Simulation summary

[r2SCAN meta-GGA] SrCuGa3 in Cmcm, #63: number of 3d electrons per copper atom in filled states = 9.7, DOS-weighted average of E − E_F over occupied Cu 3d states = -3.30 eV, number of 4s electrons per gallium atom in filled states = 1.2, DOS-weighted average of E − E_F over occupied Ga 4s states = -6.16 eV, number of 4p electrons per gallium atom in filled states = 2.4, DOS-weighted average of E − E_F over occupied Ga 4p states = -2.93 eV
[r²SCAN+rVV10] C22H16O2 in Pc, #7: number of 2p electrons per carbon atom in filled states = 2.8, VBM-referenced center of mass of the occupied C 2p partial DOS = -4.93 eV, number of 1s electrons per hydrogen atom in filled states = 0.7, VBM-referenced center of mass of the occupied H 1s partial DOS = -5.83 eV, number of 2p electrons per oxygen atom in filled states = 4.5, VBM-referenced center of mass of the occupied O 2p partial DOS = -4.44 eV
[r²SCAN+rVV10] C4H5BK2O7 in P2_12_12_1, #19: number of 3p electrons per potassium atom in filled states = 6.0, VBM-referenced center of mass of the occupied K 3p partial DOS = -11.24 eV, number of 1s electrons per hydrogen atom in filled states = 0.5, VBM-referenced center of mass of the occupied H 1s partial DOS = -6.15 eV, number of 2p electrons per boron atom in filled states = 1.1, VBM-referenced center of mass of the occupied B 2p partial DOS = -5.03 eV
[r²SCAN+rVV10] LuBr2Cl in C2/m, #12: number of 5d electrons per lutetium atom in filled states = 1.8, number of 4f electrons per lutetium atom in filled states = 14, VBM-referenced center of mass of the occupied Lu 4f partial DOS = -3.33 eV, number of 4p electrons per bromine atom in filled states = 5.3, VBM-referenced center of mass of the occupied Br 4p partial DOS = -1.36 eV, number of 3p electrons per chlorine atom in filled states = 5.4